Computed values

CoFe in C2/m
functional: MEAM (force field)
energy relative to the P21/m order: 4.016 meV/atom